Computed values

hybrid DFT (HSE06) run on diamond cubic Si in Fd-3m, substitutional Bi complexed with substitutional Au (Bi(Si)–Au(Si)), charge +1, spin 3/2, about C3v symmetry, nucleus: Si with 4 Si at 2.34 to 2.36 Å, 3.91 Å from the atom with the most spin, mean of 6 alike (remark: the ground state is unsure; the isotropic part lacks core polarization) finished: isotropic ²⁹Si hyperfine coupling a = -2.14 MHz, axial ²⁹Si hyperfine coupling b (A∥ = a + 2b) = -1.32 MHz
r2SCAN molecular dynamics run on monolayer MoS2 with O substituting for S at 0.7 per nm², recoil ejection of MoO from the surface, whole-group outward normal kick of MoO (shared ligands counted), surface bonds 5 Mo-S + 2 O-Mo, Mo depth 1.63 Å below the highest atom, 1.40 nm² cell at 0 K (remark: not checked against measurements; it probably has to squeeze past another atom; the threshold for a recoil of one of its atoms alone could be quite different) finished: threshold recoil energy = 18.7 eV, ratio of the threshold recoil energy to the frozen-atom removal energy = 1.23
PBEsol with a finer k-mesh on r2SCAN+rVV10 geometries run on shorted parallel-plate capacitor made of (0001)-oriented WZ Zn0.67Mg0.33O and (001)-oriented, aluminum-terminated CoAl electrodes, 8 cation monolayers, ordered supercell with zigzag chains of the less abundant cation, CsCl-type CoAl strained to match the film in-plane, single-domain (remark: the same calculation in HSE06 missed its lab check; an interface reacted; sensitive to the k-mesh; carriers spilled into the film in r2SCAN+rVV10, so barriers and fields reflect a pinned band edge, not the interface) finished: electron barrier (interface that the polarization points away from) = -0.60 eV, electron barrier (interface that the polarization points toward) = -0.75 eV, hole barrier (interface that the polarization points away from) = 2.22 eV, hole barrier (interface that the polarization points toward) = 2.38 eV
r2SCAN ΔSCF on r2SCAN+rVV10 geometries run on fluorinated m-HfO2(-111) slab with 18.3 F atoms per nm² of surface, surface Hf atom (bonded to 3 O and 4 F, and to O of the adsorbate; 2.2 Å below the adsorbate-free surface's top heavy atom) beside intact adsorbed O3, adsorbed at a surface density of 0.76 × 10¹⁴ per cm² (remark: its lab check passed, but had no case like this; the surface is metastable, as it has a lower form; its calibration, in a metal, may not carry over; less sure for a transition metal in a compound) finished: core-level Hf 4f7/2 binding energy (from the vacuum level of the adsorbate-free surface, calibrated to one measured line) = 24.87 eV
CCSD(T) with measured sublimation enthalpies run on reaction Pt(acac)2(g) + 3/4 CH3CH2OH(g) → Pt(s) + 7/4 Hacac(g) + 3/4 CH3CHO(g) + 3/8 C2H4(g) + 1/2 CO(g), Hacac: acetylacetone (enol), acac: acetylacetonate finished: reaction enthalpy at 298 K = -0.53 eV
hybrid DFT (HSE06) run on quartz (SiO2) in P3_221, K interstitial complexed with Ga incorporated on the Si sublattice (K(i)–Ga(Si)), energetically preferred configuration in each charge state (remark: depends on the cell's size; not checked against measurements) finished: change in formation energy at a hydrostatic volume change of -1.5% (charge 0) = 143 meV, change in formation energy at a hydrostatic volume change of +1.5% (charge 0) = -131 meV, change in formation energy at -2% biaxial strain in the (001) plane (charge 0) = 420 meV, change in formation energy at +2% biaxial strain in the (001) plane (charge 0) = -348 meV, change in formation energy at -1% strain under uniaxial stress along [100] in the most favourable orientation (charge 0) = 66 meV, change in formation energy at +1% strain under uniaxial stress along [100] in the most favourable orientation (charge 0) = -126 meV
r2SCAN+rVV10 run on fluorinated (110)-oriented rutile SnO2 with a surface fluorine concentration of 9.3 atoms nm⁻², ligand transfer F* + TiCl4 → Cl* + TiFCl3, which hands Cl to a top Sn atom (originally bonded to 5 O and 1 F), 1.29 nm^2 surface supercell (remark: not checked against measurements; sensitive to the slab's thickness) finished: adsorption energy before reaction (negative if bound) = -0.50 eV, reaction energy (from the separated reactants to the separated products) = -0.44 eV, reaction energy (from the separated reactants to the adsorbed products, before desorption) = -0.95 eV, desorption energy of the gaseous product = 0.51 eV
DFT (r2SCAN) run on W in Pm-3n, A15 structure, uniaxial tension along [100], all other stress components relaxed (remark: past the first instability in r2SCAN) finished: strain energy (at 30% tensile strain) = 1064.6 meV/atom, strain energy (at 32.5% tensile strain) = 1175.3 meV/atom, strain energy (at 35% tensile strain) = 1285.0 meV/atom, strain energy (at 37.5% tensile strain) = 1393.4 meV/atom, strain energy (at 40% tensile strain) = 1500.0 meV/atom
DFT (r2SCAN) run on F-43m BAs with [Te_As] = 1.1×10²¹ cm⁻³ (3.12% of As sites), periodic dopants in the neutral charge state, lattice vectors of the r2SCAN-relaxed undoped host (remark: not checked against measurements) finished: change from spin-orbit coupling in the Fermi level's depth in the band (undoped host with as many electrons in rigid bands) = 0.000 eV
G0W0@ωB97X-D3(BJ)//ωB97X-D3(BJ) run on gaseous SiMe(OH)2, name: dihydroxo(methyl)silicon (remark: not checked against measurements) finished: binding energy of occupied level 7 (counted from the highest, with levels of like energy grouped) = 13.1 eV, binding energy of occupied level 8 (counted from the highest, with levels of like energy grouped) = 13.8 eV, binding energy of occupied level 9 (counted from the highest, with levels of like energy grouped) = 14.0 eV, binding energy of occupied level 10 (counted from the highest, with levels of like energy grouped) = 14.2 eV, binding energy of occupied level 11 (counted from the highest, with levels of like energy grouped) = 14.5 eV, binding energy of occupied level 12 (counted from the highest, with levels of like energy grouped) = 14.6 eV
hybrid DFT (HSE06) run on α-Al2O3, Zr incorporated on the Al sublattice complexed with La incorporated on the Al sublattice (Zr(Al)–La(Al)), charge -1, spin 1, about C1 symmetry, nucleus: O with 3 Al at 1.82 to 2.02 Å and 1 La at 2.42 Å, 3.35 Å from the atom with the most spin finished: isotropic ¹⁷O hyperfine coupling a = -6.02 MHz, axial ¹⁷O hyperfine coupling b (A∥ = a + 2b) = -1.52 MHz, quadrupole coupling eQVzz/h of ¹⁷O = 3.31 MHz, field-gradient asymmetry η = 0.56, net spin on the atom (in its Voronoi cell) = 0.045 electrons, net s spin on the atom (in its PAW sphere) = 0.001 electrons
rev-vdW-DF2 run on S site substituted by CO in free-standing 2D 1T-SnS2 finished: most stable charge with Fermi level in mid gap = 0.00 e
LAK on r2SCAN geometries run on amorphous multicomponent oxide with In, Ga and Zn cations in a mole ratio of 3:1:2, In atom (bonded to 5 O; to 6 O without the defect; 3.93 Å from the defect) at an O vacancy holding two H (charge +2; as one H on metal and a hydroxyl; the missing O was bonded to 1 In and 2 Zn; nearest metals Zn at 1.9 Å, Zn at 2.0 Å, In at 2.1 Å, In at 3.3 Å and Ga at 3.4 Å) (remark: such values missed their lab check, which had only other elements; a learned potential made the glass) finished: quadrupole coupling C_Q of ¹¹⁵In = 264 MHz
r2SCAN ΔSCF on r2SCAN+rVV10 geometries run on clean NiSi(010) surface (indexed in Pnma with b as the shortest axis), C atom (bonded to O and Co, and to Ni of the surface) of intact adsorbed CoCp(CO)2, adsorbed at a surface density of 0.89 × 10¹⁴ per cm² (remark: not checked against measurements; the thin slab distorts; the surface is metastable, as it has a lower form; partly dissociated, with a bond stretched by over 18%) finished: initial-state part of the C 1s shift (relative to C bonded to O and Co in gaseous CoCp(CO)2, after adding the adsorbate-free surface's work function) = 0.37 eV
TASK run on O_i point defect near the interface of a-HfO2 on a-SiO2, in a-SiO2, 5.0 Å from interface 1, nearest neighbours 1 O + 1 Si (q = 0) and 2 Si (q = -2) (remark: one site in one model; shallow levels aren't counted) finished: stable charge with the Fermi level at the VBM of amorphous HfO2 = 0.00 e, stable charge with the Fermi level at the CBM of amorphous HfO2 = -2 e
rev-vdW-DF2 run on SiF/HfSi(210) adsorption system (Si-terminated surface, crystal axes chosen so that b < c < a) (remark: some starts fell apart, so it may be short-lived) finished: shortest bond from adsorbate F to surface Hf = 2.15 Å, shortest bond from adsorbate Si to surface Si = 2.41 Å, shortest bond from adsorbate Si to surface Hf = 2.74 Å, F-Si bond length within the adsorbate = 1.85 Å